First-principles data

PET-MAD-S 1.6 (machine-learned potential) predicts that trigonal In$_{6}$P$_{3}$BiSb$_{2}$ [P3m1] has a Hill shear modulus of 22.13 GPa, a Young's modulus (Voigt–Reuss–Hill average) of 57.76 GPa, a second-order elastic constant C$_{11}$ of 80.50 GPa, a second-order elastic constant C$_{12}$ of 33.32 GPa, a second-order elastic constant C$_{13}$ of 30.98 GPa and a second-order elastic constant C$_{33}$ of 93.50 GPa.

DFT (LDA) gives monoclinic GaAs$_{3}$Sb$_{4}$Se$_{4}$Te$_{8}$ [Pm] (remark: doubtful: it includes the strain energy of another functional's geometry) a formation enthalpy of -0.1 eV per atom.

DFT-PBEsol gives tetragonal PtNi$_{3}$ [I4/mmm] (FM spin arrangement) a density of states within about 0.4 eV of the Fermi energy of 1.498 states/eV per atom, a spin polarization P close to the Fermi level of -48.80 % and a highest spin moment of any atom of 0.659 Bohr magnetons.

DFT-r2SCAN gives monoclinic Ti$_{6}$SiGe$_{5}$ [C2] a formation enthalpy of -0.7 eV per atom.

DFT-PBEsol gives monoclinic CrBiS$_{2}$ [C2/m] (remark: doubtful: it relaxed to a cell whose proportions differ from the given one's by over 8%) a density of states within about 0.4 eV of the Fermi energy of 0.242 states/eV per atom, a highest phonon frequency at q = 0 for the cell used in the calculation of 337.6 1/cm and a highest spin moment of any atom of 2.673 Bohr magnetons.

r2SCAN+D3(BJ) predicts that monoclinic C$_{5}$H$_{8}$F$_{4}$N$_{2}$O [C2/c] (at 0.5 GPa) has a distance from carbon to the furthest atom in its first coordination sphere of 1.543 Å and a volumetric change of -3.432 %.

DFT-r2SCAN gives Co2Pd3Ni3 [Pmmm] a magnetic moment of 0.9 μB/atom.

SevenNet-l3i5 (machine-learned potential) predicts that orthorhombic VFeCoNi [Pmmm] has a volume of 11 Å³/atom.